PBEsol gives the band of the antisymmetric Hf-O stretch of O bonded to three Hf and Mo (mixed with the Mo-O stretch of O bonded to three Hf and Mo; the highest in wavenumber of 3 such; one mode per cell) at the reacting site after the step O-MoF5* + H2O → O-MoF4(OH)* + HF (earlier: MoF6 binds at O-H and loses F as HF) on hydroxylated monoclinic HfO2(-111), with 2.3 terminal OH and 2.3 bridging OH per nm² (1.3 nm² cell) (remark: not checked against measurements; other bonds also changed, which the equation doesn't show; the product may have lower forms; less sure, as it couples to atoms that were held; rough, from few k-points) an infrared intensity per cell, sum of the two in-plane polarizations of 170 km/mol. rev-vdW-DF2 gives the band of the Si-C stretch of CH3 bonded to Si (one mode per cell) at the reacting site after the step SiHMe3 → SiMe3* + H* on bare ruthenium (0001) substrate (simulation cell of 1.0 nm²) (remark: not checked against measurements; the product may have lower forms) an integrated IR absorption intensity per cell, polarised along the surface normal of 1.9 km/mol. r2SCAN+rVV10//rev-vdW-DF2 predicts that the reaction CH3C(C)CH2* → CH2C(C)CH2* + H* on Al-terminated D023-ZrAl3(110) (remark: not checked against measurements) has a reaction energy relative to isolated adsorbed species, without coadsorbate interactions of -0.02 eV. optB86b-vdW on r2SCAN geometries predicts that Zr<sub>Ti</sub> in cubic RuTi (No. 221) (remark: not checked against measurements) has a dissolution energy of Zr with elemental bulk Zr and Ti as reference states of 0.56 eV. LAK on r2SCAN geometries predicts that an O atom (of a hydroxyl; neighbours In at 2.19 Å (which has 5 O), In at 2.21 Å (6 O); H at 0.972 Å; 0.97 Å from the defect) at interstitial H (charge +1; as a hydroxyl; nearest metals In at 2.4 Å, In at 2.6 Å, Ga at 2.8 Å, In at 2.8 Å and In at 3.0 Å) in a-InGaO (In:Ga = 3:1) (remark: such values missed their lab check; a learned potential made the glass; includes a lasting rearrangement of the glass) has a ¹⁷O quadrupole coupling C_Q (eQV_zz/h) of -5.86 MHz and an EFG tensor asymmetry of 0.50. r2SCAN ΔSCF gives the H<sub>i</sub>-Al<sub>Si</sub> associate in 4H-SiC (No. 186) (4H polytype, charge 0, on the Si site with 4 C at 1.88 to 1.89 Å, atom: Al with 1 H at 1.71 Å and 3 C at 1.90 to 1.94 Å, part of the defect) (remark: such values missed their lab check, which had only other elements) a ΔE<sub>B</sub>(Al 2p) relative to Al_Si (q = -1) of 1.27 eV, an initial-state contribution to the Al 2p core-level shift relative to substitutional Al on the Si site in charge state -1 of 1.24 eV and a final-state component of the Al 2p CLS (vs. Al_Si with q = -1) of 0.03 eV. LAK on r2SCAN geometries predicts that an O atom (bonded to 1 Ga and 2 Zn; 3.62 Å from the defect) at an O vacancy (charge +2; the missing O was bonded to 1 Ga and 2 Zn; nearest metals Zn at 2.1 Å, Zn at 2.1 Å, Ga at 2.5 Å, Zn at 2.9 Å and Zn at 3.3 Å) in a-GaZnO (Ga:Zn = 1:2) (remark: such values missed their lab check; a learned potential made the glass; includes a lasting rearrangement of the glass) has a ¹⁷O quadrupole coupling C_Q (eQV_zz/h) of 4.41 MHz. rev-vdW-DF2 predicts that Nb in place of one Ni atom 3.3 Å below the Ni/Si-terminated NiSi(010) surface (axes b < a < c) has a vertical offset of Nb above the highest atoms of the clean substrate of -3.18 Å, a deviation of the niobium atom from the regular lattice position of 0.31 Å, a nearest-neighbor Nb–Si distance of 2.45 Å, a nearest-neighbor Nb–Ni distance of 2.68 Å, a Bader net atomic charge Q(Nb) of 0.77 e and a maximum host-atom displacement of 0.38 Å. r2SCAN predicts that GaP (F-43m) (in shear on (111) along [1-10], other stresses relaxed) has a strain perpendicular to the slip plane at a shear strain of 1.4% of 0.0 %, a strain perpendicular to the slip plane at a shear strain of 3.5% of 0.0 %, a strain perpendicular to the slip plane at a shear strain of 7% of 0.1 %, a strain perpendicular to the slip plane at a shear strain of 10.5% of 0.2 %, a strain perpendicular to the slip plane at a shear strain of 14% of 0.3 % and a strain perpendicular to the slip plane at a shear strain of 17.5% of 0.3 %. optB86b-vdW on r2SCAN geometries predicts that Ag<sub>Mo</sub> in hexagonal MoC (No. 187) (remark: not checked against measurements) has a dissolution energy of Ag with elemental bulk Ag and Mo as reference states of 5.08 eV. B3LYP-D4/C-PCM with 12 explicit outer waters gives aqueous [NiF(H2O)5]²⁺ (octahedral, doublet) (remark: a species may have a lower form) an average Ni–F bond length of 1.851 Å, a mean Ni–O(water) bond distance of 1.982 Å, a no. of H-bonds donated to outer H₂O of 10 and a H-bond count with outer waters (solute as acceptor) of 4. LDA predicts that HfO<sub>2</sub> (polar orthorhombic Pca2₁) doped with Gd on 6.25% of the cation sublattice and charge-balanced by vacancies on 1.56% of O sites (film constrained in plane to the (001) net of the polar phase, biaxially strained by 0%, own lowest-energy orientation, alloy modeled by one Hf<sub>30</sub>Gd<sub>2</sub>O<sub>63</sub> SQS) (remark: not checked against measurements) has a ΔE relative to the polar Pca2_1 film of 0.0 meV per formula unit. r2SCAN predicts that an O atom (bonded to 4 Ga; 3.14 Å from the defect) at an O vacancy (charge 0; the missing O was bonded to 3 Ga; nearest metals Ga at 1.5 Å, Ga at 1.7 Å, Ga at 2.9 Å, Ga at 3.0 Å and Zn at 3.5 Å) in a-GaZnO (Ga:Zn = 5:1) (remark: such values missed their lab check; a learned potential made the glass) has a ¹⁷O quadrupole coupling C_Q (eQV_zz/h) of 2.40 MHz and an EFG tensor asymmetry of 0.52. LAK on r2SCAN geometries predicts that Si<sub>3</sub>Ge:Pb (P-4m2, 4.17% of Si sites, [Pb] = 1.5×10²¹ cm⁻³) (chemically ordered alloy, neutral supercell dopants, site coordinated by 2 Si + 2 Ge, host r2SCAN lattice constants, mm2 site symmetry, SOC neglected) (remark: not checked against measurements; another form is close in energy, and other methods may prefer it) has a conduction band velocity normalized to the undoped band's at the level one electron per dopant would reach (corrected for the dopant array's band folding) of 1, a Bloch spectral weight of the unfolded CB where E<sub>F</sub> would lie if each dopant donated one electron of 95 %, a contribution of lead orbitals to the conduction band at the hypothetical Fermi surface for one electron per dopant of 4.4 % and a CB weight on replaced host atom (undoped, at E<sub>F</sub> for n = N<sub>dopant</sub>) of 3.0 %. r2SCAN ΔSCF on HSE06 geometries predicts that a Si atom (bonded to 1 O at 1.61 Å and 3 Si at 2.33 to 2.35 Å; bonded to the added O; 7.5 Å into the Si from the Si/SiO2 interface at the channel's upper face) at interstitial O (charge 0; 6.5 Å into the Si from the Si/SiO2 interface at the channel's upper face) in a stack of HfO<sub>2</sub> on Si(001) with an interfacial SiO<sub>2</sub> layer (remark: atoms' shifts narrowly missed their lab check; one small model of the interface; the frozen core made Si's shifts 12% too large in test molecules) has a Si 2p core-level shift relative to the mean binding energy inside defect-free Si of 0.57 eV. r2SCAN+rVV10 gives TiO<sub>2</sub> in the rutile structure with Ti partially replaced by B and Ta (1 and 1, respectively, in 16 formula units) (most stable arrangement identified, P1 cell fully relaxed at 0 GPa) (remark: not checked against measurements; the rutile cell can't hold a distortion that may lower it) an average bond length d<sub>av</sub> of Ti of 1.947 Å, a shortest Ti–X bond (X = any bonded atom) of 1.768 Å, an effective co-ordination number of titanium of 5.8, a greatest distance of any Ti atom from its ideal site of 0.18 Å, an average bond length d<sub>av</sub> of Ta of 1.973 Å and a shortest Ta–X bond (X = any bonded atom) of 1.848 Å. LAK on r2SCAN geometries predicts that cubic SrTiO<sub>3</sub> (Pm-3m) containing 6.2×10²⁰ cm⁻³ substitutional Cl on O sites (1.23% site fraction) (periodic charge-neutral doping, pristine r2SCAN lattice constants, SOC not included) (remark: not checked against measurements; forms that distort the whole host were lower) has a change in energy with doping of the lowest level arising from valence band edge splitting of -0.053 eV, a spectral weight in the lowest-energy level arising from valence band edge splitting of 64 %, an energy shift upon doping of the second-lowest component of the split valence band maximum of -0.001 eV and a spectral weight of the second-lowest sublevel of the split valence band edge of 33 %. harmonic transition-state theory on RPBE//rev-vdW-DF2 gives the reaction Rh(cod)(Cp)* → Rh(Cp)* + cod* on Rh(111) precovered with 1.3 (Cp) per nm² (1.57 nm² cell, cod: 1,5-cyclooctadiene) (remark: DFT didn't follow the whole path; may be too fast, as any rise to the separated fragments isn't counted; the reactant is unbound in this method, so this means little) a log10 k<sub>fwd</sub> (s⁻¹) at 200 °C of -6.4, a log10 k<sub>fwd</sub> (s⁻¹) at 300 °C of -2.9 and a log10 k<sub>fwd</sub> (s⁻¹) at 400 °C of -0.4. r2SCAN+rVV10 gives an antiparallel bilayer of GaSe-type InS with its upper layer shifted 7/12 of the cell's long diagonal from AbbA AccA stacking (sites lettered from the bottom, anions in capitals, AbbA BaaB is at 1/3) (remark: not checked against measurements) an E − E(AbbA BaaB) of 15.14 meV per unit cell and a spacing of the atomic planes bounding the van der Waals gap of 3.085 Å. PBE0-D3(BJ)//ωB97X-D3(BJ) predicts that gaseous IrCp(vtms) (name: (cyclopentadienyl)(vinyltrimethylsilane)iridium) (remark: not checked against measurements) has a vertical ionization energy of 6.44 eV, an IP_ad of 6.21 eV, an electron affinity (adiabatic, anion rearranged) of 0.82 eV and a vertical detachment energy (VDE) of the structurally rearranged anion of 1.33 eV. rev-vdW-DF2//r2SCAN+rVV10 gives the reaction In-O-H* + InMe3 → In-O-InMe2* + CH4 (next cycle's ligand exchange; following O-H* + InMe3 → O-InMe2* + CH4 and then O-InMe2* + H2O → O-InMe(OH)* + CH4 and then O-InMe(OH)* + H2O → O-In(OH)2* + CH4; the grafted In is bonded to one O and one OH of the surface) on α-cristobalite SiO2(101) with 4.9 single silanols per nm² (1.63 nm² cell) (remark: not checked against measurements; the reference surface relaxed to a lower form; the starting fragment isn't quite the equation's) an E<sub>ads</sub> before reaction (negative = bound) of -0.68 eV. r2SCAN ΔSCF gives an O atom (neighbours Ga at 1.78 Å (which has 3 O), Ga at 1.88 Å (5 O), Zn at 1.93 Å (5 O); 2.77 Å from the defect) at an O vacancy holding one H (charge -1; as H on metal; the missing O was bonded to 3 Ga; nearest metals Ga at 1.6 Å, Ga at 1.7 Å, Ga at 2.1 Å, Ga at 3.4 Å and Ga at 3.5 Å) in amorphous In-Ga-Zn oxide (In:Ga:Zn = 1:4:1) (remark: not checked against measurements; a learned potential made the glass; metals trap two of the electrons, and in HSE06 such forms are almost never as stable as charge +1; without the cell's charged background, about 0.2 eV higher per unit of positive charge) an O 1s core-level binding energy shift relative to the O average in the defect-free film of -0.79 eV. HSE06 on r2SCAN geometries predicts that an O atom (bonded to 1 In, 1 Ga and 1 Zn; to 2 In, 1 Ga and 1 Zn without the defect; 3.02 Å from the defect) at an O vacancy with one H 4.6 Å away (charge +1; as H on metal; the missing O was bonded to 1 In and 3 Zn; the metals nearest to the vacant site are Zn at 1.9 Å, Zn at 2.3 Å, In at 2.6 Å, Zn at 2.9 Å and Ga at 3.2 Å) in melt-quenched amorphous InGaZnO<sub>4</sub> (quench rate 270 K/ps) (remark: such values missed their lab check; a learned potential made the glass; includes a lasting rearrangement of the glass) has a ¹⁷O quadrupole coupling C_Q (eQV_zz/h) of 3.06 MHz. PBEsol predicts that the band of the Hf-O stretch of OH bonded to Hf and two La (mixed with the skeletal bend at La bonded to eight O; bend of OH bonded to three La; one mode per cell) at the reacting site before the step O-H* + O-HfCl3* → (O)2HfCl2* + HCl (earlier: HfCl4 binds at O-H and loses Cl as HCl) on hydroxylated (0001) surface of hexagonal La<sub>2</sub>O<sub>3</sub> with 10.0 OH groups per square nanometer (simulation cell of 1.2 nm²) (remark: one of several forms of this termination) has a d<sub>avg</sub> of the bonds involved in the stretching mode of 2.057 Å.